DFT results

Q: What does r2SCAN + T-matrix and Boltzmann transport give for a phosphorus substitutional on zinc in rhombohedral ZnInGaO4 [No. 160] (orientationally averaged, ordered configuration, 1×10²⁰ cm⁻³ defects in the +3 charge state, without scattering by free carriers) (remark: this method missed its lab check on dopants that give free carriers; the real, disordered material conducts heat much less well)?
A: The lattice thermal conductivity κL at 300 K in the mass-only approximation for defect scattering is 23.8 W/mK.

Task: estimate the HSE06 ΔSCF on r2SCAN+rVV10 geometries result for a C atom (bonded to 3 H and In; C-In 2.18 Å; one of 2 alike) of intact adsorbed InMe3 on amorphous SiO2 surface at a coverage of 4.1 OH per nm² (surface coverage 0.69 nm⁻²) (remark: not checked against measurements; one small patch, and a learned potential made the glass; the surface is metastable, as it has a lower form).
Answer: C 1s core-level shift (CLS) referenced to C with 3 H and one In as bonded neighbors in the free TMIn molecule -0.34 eV